Calculated properties

r2SCAN meta-GGA gives the La-Ni-Ga compound La3Ni4Ga7 (C2/m) a 5d orbital population per La atom (occupied states) of 2.3, a DOS-weighted average of E − EF over occupied La 5d states of -2.68 eV, a 4f orbital population per La atom (occupied states) of 0.2, a DOS-weighted average of E − EF over occupied La 4f states of -1.63 eV, a 3d orbital population per Ni atom (occupied states) of 8.9 and a DOS-weighted average of E − EF over occupied Ni 3d states of -1.87 eV.